DFT results

[PBEsol] magnesium orthosilicate (Fd3̄m), ε_biax = -3% in the (001) plane (remark: doubtful): hole effective mass (harmonic mean over directions) = 3.746 m_e